Crystal & Symmetry & Case & Theory & Remark & Specific surface energy [J/m^2] \\
\hline
magnesium tetraboride (MgB$_{4}$) & Pnma & (1 0 0) face & r2SCAN+rVV10 & - & 2.11 \\
rubidium mercury arsenide RbHgAs & P6$_{3}$/mmc & (11-23) face & r2SCAN+rVV10 & perhaps lowered by a distortion & 0.42 \\
Mo11FeSi24 & C2 & (110) surface & DFT-r2SCAN & may be polar & 1.97 \\
Zr-Ag compound Zr$_{3}$Ag$_{4}$ & I4/mmm & (1 1 2) face & DFT-r2SCAN & - & 1.57 \\